Computed values

Formula, Symmetry, Case, Method, Remark, Result
Rh5Ni, P4/mmm, -, vdW-DF2, -, DOS within ~0.2 eV of E_F 1.505 states/eV per atom
HfW3C4, C2/m, "(010) slab, 6.2 Å slab", PBEsol, -, surface energy σ 2.99 J/m^2
TaTi2Si3, P2/m, "neutral V_Ta center, 36-atom cell, chemical potentials of the pure elements", PBEsol, -, ΔE_f 1.72 eV
Pb2SnSSe2, P-3m1, "(11-20) slab, 4.2 Å slab", MACE-MPA-0 (machine-learned potential), -, surface energy σ 0.14 J/m^2
stannite-type CZTS, -, "Re substitutional on Sn, 1 out of 5", r2SCAN, -, net spin magnetisation per cell 1 μB; largest atomic spin magnetic moment 0.495 μB
ordered LiBa0.5Sr0.5Sb, P-3m1, "neutral Sr_Ba center, 24-atom cell, chemical potentials of the pure elements", LDA, doubtful: it includes the strain energy of another functional's geometry, ΔE_f 0.21 eV
ordered AgSn0.5Ge0.5Te2, Fmm2, "neutral Ag_Ge center, periodic cell with 32 atoms", BEEF-vdW, -, DOS within ~0.4 eV of E_F 0.339 states/eV per atom
BaPd2GaSb, P4/nmm, "(100) surface, 9.3 Å film", HSE06, -, work function Φ 3.54 eV
GaAl3N2P2, P3m1, "(11-20) surface, 7.0 Å film", r2SCAN, -, average nearest-neighbor distance ⟨d_NN⟩ 2.014 Å; slab thickness d between the centres of the outermost atoms 6.375 Å; minimum nearest-neighbour distance 1.790 Å
RbNiBr3, P63/mmc, "(10-10) slab, 6.3 Å slab", PBEsol+DMFT, not the ground state, maximum PM-phase persistent d-shell moment 1.883 μB; instantaneous d-shell moment (maximum over sites) 1.915 μB
fluorite-type PtSn2, -, "Al_Pt center, 1 out of 8", r2SCAN, doubtful, energy of substitution 2.17 eV
Cs2V5O13, I4mm, "neutral Ne_i center, periodic cell with 40 atoms", r2SCAN, -, maximum host-atom displacement 0.017 Å
Fe7Pt3Ni2, P2/m, "neutral V_Fe center (site 2 of 5), 24-atom cell, chemical potentials of the pure elements", HSE06, doubtful: it includes the strain energy of another functional's geometry, ΔE_f 1.30 eV
Sc3Co2RhPt6, C2/m, -, PBEsol, -, enthalpy of mixing ΔH_mix from the P4/mmm end members ScRhPt2 and ScCoPt2 5.094 meV atom⁻¹; isotropic Poisson ratio (VRH) 0.285; aggregate compressional wave velocity V_P 4.859 km s⁻¹; aggregate shear-wave velocity V_S 2.663 km s⁻¹; Θ_D (elastic) 360.6 K
ordered Ba0.5Sr0.5Ca2P2, C2/m, -, r2SCAN, -, average volume per atom 29.9 Å^3/atom
Ir3Pt, I4/mmm, "(100) slab, 5.8 Å slab", vdW-DF2, doubtful: it includes the strain energy of another functional's geometry, surface energy σ 2.07 J/m^2